DFT results

When cubic AlMoCo4 [F-43m, no. 216] is calculated with PET-OMat-S (machine-learned potential), the lowest Γ-point phonon frequency excluding acoustic modes (imaginary reported as negative) is -90.76 cm-1. We ran DFT (PBEsol) on orthorhombic Ge5Si [Imm2, no. 44] (remark: without LO-TO splitting) and found that its highest phonon wavenumber at q = 0 (without LO–TO splitting) is 386 cm-1. When hexagonal VCrN2 [P63/mmc, no. 194] is calculated with DFT (r2SCAN) (remark: doubtful), the calculated bandgap energy is 0.00 eV. We ran DFT (PBEsol) on rhombohedral ordered Hf0.75Zr0.25Mo2 [R3m, no. 160] and found that its heat of formation is -0.15 eV/atom.